Simulation summary

RPBE//r2SCAN+rVV10 run on hydroxylated α-cristobalite SiO2(101) (single silanols, 4.9 OH/nm²), reaction O-SiH(NMe2)2* + OH → O-SiH(NMe2)(NMeCH2)* + H2O (hydrogen abstraction by a radical; following O-H* + SiH(NMe2)3 → O-SiH(NMe2)2* + HNMe2; the grafted Si is bonded to one O of the surface), in-plane supercell area of 1.63 nm² (remark: not checked against measurements; an electron probably moves, or a bond changes, on adsorption; the surface has already gained unpaired spins) finished: reactant adsorption energy (negative if bound) = -1.52 eV
r2SCAN+rVV10 run on fluorinated monoclinic ZrO2(-111), with 18.0 F per nm², ligand transfer F* + AlCl(CH3)2 → Cl* + AlF(CH3)2, which hands Cl to a top Zr atom (originally bonded to 5 F and 3 O; already with 2 Cl in place of as many F), 1.33 nm² cell (remark: not checked against measurements; the starting surface has a lower form; the surface is metastable, as it has a lower form) finished: adsorption energy before reaction (negative if bound) = -1.46 eV, reaction energy from the separated reactants to the adsorbed products, before desorption = -1.02 eV
RPBE//r2SCAN+rVV10 run on β-Si3N4(0001) surface with 6.0 NH2/nm² and 6.0 NH/nm², reaction N-H* + Sn(tBu)(NMe2)3 → N-Sn(tBu)(NMe2)2* + HNMe2 (first ligand exchange), in-plane supercell area of 1.50 nm² (remark: not checked against measurements) finished: reactant adsorption energy (negative if bound) = 0.43 eV, overall reaction energy ΔE (isolated reactants → isolated products) = 0.49 eV, reaction energy from isolated reactants to adsorbed products (before desorption) = 2.38 eV
HSE06-D3(BJ)//r2SCAN+rVV10 with a ωB97M-V cluster correction run on Br/Si(100)-(2×1) with Br-Si-Si-Br dimers, etch step (*Si)2(*SiBr)SiBr + H2O(g) → (*Si)2SiBr(OH) + *SiHBr (H2O breaking the Si-Si dimer bond), simulation cell of 1.18 nm² (remark: not checked against measurements) finished: reactant adsorption energy (negative if bound) = -0.26 eV
ωB97M-V//r2SCAN+rVV10 run on fluorinated wz-ZnO(10-10), 11.9 F nm⁻², ligand transfer F* + B(OCH3)3 → OCH3* + BF(OCH3)2, which hands OCH3 to a top Zn atom (originally bonded to 4 F and 1 O), surface area of 1.34 nm² per cell (remark: not checked against measurements; the surface is metastable, as it has a lower form) finished: adsorption energy before reaction (negative if bound) = -1.48 eV, overall reaction energy, separated reactants to separated products = -0.22 eV, reaction energy from the separated reactants to the adsorbed products, before desorption = -0.63 eV, desorption energy of the gaseous reaction product = 0.41 eV
HSE06-D3(BJ)//r2SCAN+rVV10 with a ωB97M-V cluster correction run on Ge(111), with one H on each top Ge atom, etch step (*Ge)3GeBr + HBr(g) → (*Ge)2GeBr2 + *GeH (HBr breaking the Ge-Ge back bond), 1.25 nm² cell (remark: not checked against measurements) finished: reactant adsorption energy (negative if bound) = -0.23 eV, reaction energy from separated reactants to product = 0.46 eV
rev-vdW-DF2//r2SCAN+rVV10 run on clean InAs (111)B substrate with the (2×2) surface structure, reaction H2O(g) → OH* + H* (dissociative adsorption) at two atoms of one trimer (bare As and bare As), A = 1.92 nm² per surface cell (remark: not checked against measurements) finished: adsorption energy before reaction (negative if bound) = -0.22 eV, reaction energy relative to the separated reactants = 0.46 eV
RPBE//r2SCAN+rVV10 run on pristine MgO(100) surface, ligand transfer O* + POCl3 → O-POCl2* + Cl*, which hands Cl to a top Mg atom (originally bonded to 5 O), surface area of 1.41 nm² per cell (remark: not checked against measurements; a surface atom is also pulled from its site) finished: adsorption energy before reaction (negative if bound) = -0.05 eV
RPBE//r2SCAN+rVV10 run on Cl-terminated Si0.5Ge0.5(100)-(2×1) surface with one Cl per dimer atom, etch step Cl2(g) → Cl (held as an anion, near the surface but with no covalent bond to it) + Cl (on the site's own Ge and its neighbour Si), with the surface's Ge-Si (the named bond) parted (the first reaction of Cl2 near the Ge-Si dimer bond of (*Si)2(*SiCl)GeCl), near the site: one Si atom starts bonded to Cl at 2.04, Ge at 2.38, Ge at 2.39, Ge at 2.46 Å, 1.22 nm² cell (remark: not checked against measurements; one random arrangement of the alloy) finished: adsorption energy before reaction (negative if bound) = 0.12 eV, reaction energy from the separated reactants to the product = 0.72 eV
HSE06-D3(BJ)//r2SCAN+rVV10 run on clean GaN(10-10), etch step PF3(g) → F (on 1 Ga) + PF2 (on 1 Ga and 1 N), with the surface's Ga-N formed, and Ga-N parted (PF3 breaking its P-F bond), simulation cell of 0.99 nm² (remark: not checked against measurements; the adsorbed state is a chemically bound adduct; the path starts from an adduct) finished: reactant adsorption energy (negative if bound) = -0.74 eV
rev-vdW-DF2//r2SCAN+rVV10 run on otherwise hydrogen-covered 4H-SiC(000-1), reaction Si2H6(g) → SiH3* + SiH3* (dissociative adsorption) at two neighbouring top atoms (bare C and bare C), A = 0.98 nm² per surface cell (remark: not checked against measurements) finished: adsorption energy before reaction (negative if bound) = -0.38 eV, reaction energy relative to the separated reactants = -4.47 eV